Calculated properties

[DFT-PBE] KRbCu2O3 in R-3m, at 3 GPa: lattice constant a = 6.033 Å, lattice constant c = 14.30 Å, density = 3.311 g/cm³, mean distance to the nearest neighbour = 2.136 Å, mean distance from the Cu site to its 3 nearest neighbours = 1.811 Å
[rev-vdW-DF2] SnGe4S4Se in R3m: lattice constant a = 3.879 Å, lattice constant c = 49.96 Å, density = 4.717 g/cm³, mean distance to the nearest neighbour = 2.635 Å
[rev-vdW-DF2] MoReS4 in R3m: lattice constant a = 3.175 Å, lattice constant c = 36.43 Å, density = 6.428 g/cm³, mean distance to the nearest neighbour = 2.408 Å
[DFT-PBEsol] Cu3PSb in P-6m2, at 15 GPa: lattice constant a = 3.771 Å, lattice constant c = 6.589 Å, density = 7.028 g/cm³, mean distance to the nearest neighbour = 2.189 Å, shortest distance from P to its first shell of neighbours = 2.093 Å, longest distance from P to its first shell of neighbours = 2.177 Å
[DFT-r2SCAN] PtHgIn in P3m1, -3.6% biaxial strain in the (0001) plane: lattice constant a = 4.406 Å, lattice constant c = 11.71 Å, density = 12.92 g/cm³, mean distance to the nearest neighbour = 2.746 Å, shortest distance from Hg to its first shell of neighbours = 2.746 Å, longest distance from Hg to its first shell of neighbours = 3.358 Å
[DFT-PBEsol] TaNb2SbO10 in P4mm: lattice constant a = 5.266 Å, lattice constant c = 9.426 Å, density = 4.120 g/cm³, mean distance to the nearest neighbour = 1.901 Å
[DFT-PBEsol] PbTiO2Te in I4mm, at 10 GPa: lattice constant a = 3.563 Å, lattice constant c = 12.35 Å, density = 8.787 g/cm³, mean distance to the nearest neighbour = 2.258 Å, shortest distance from Ti to its first shell of neighbours = 1.956 Å, longest distance from Ti to its first shell of neighbours = 1.956 Å
[DFT-PBE] RhNiAl2 in P4/mmm, at 4.5 GPa: lattice constant a = 2.937 Å, lattice constant c = 5.817 Å, density = 7.132 g/cm³, mean distance to the nearest neighbour = 2.518 Å, shortest distance from Ni to its first shell of neighbours = 2.499 Å, longest distance from Ni to its first shell of neighbours = 2.499 Å
[PBE+D3(BJ)] Bi2Sb2Se3Te3 in Cm, at 4.5 GPa: lattice constant a = 18.94 Å, lattice constant b = 4.104 Å, lattice constant c = 7.107 Å, density = 7.764 g/cm³, mean distance to the nearest neighbour = 2.876 Å, shortest distance from Bi to its first shell of neighbours = 2.837 Å
[PBE+D3(BJ)] LuNbSe4 in P-6m2, -0.5% biaxial strain in the (0001) plane: lattice constant a = 3.510 Å, lattice constant c = 13.02 Å, density = 6.979 g/cm³, mean distance to the nearest neighbour = 2.692 Å, shortest distance from Nb to its first shell of neighbours = 2.617 Å, longest distance from Nb to its first shell of neighbours = 2.617 Å
[DFT-PBE] CsTlPb2F6 in R3: lattice constant a = 6.897 Å, lattice constant c = 16.41 Å, density = 6.380 g/cm³, mean distance to the nearest neighbour = 2.508 Å
[DFT-r2SCAN] 27R-silicon carbide, +2% biaxial strain in the (0001) plane: lattice constant a = 3.139 Å, lattice constant c = 67.76 Å, density = 3.110 g/cm³, mean distance to the nearest neighbour = 1.894 Å, shortest distance from C to its first shell of neighbours = 1.891 Å, longest distance from C to its first shell of neighbours = 1.915 Å; vs experiment: unstrained SiC (27R, R3m): a = 3.073, c = 67.86 Å, density = 3.21 g/cm³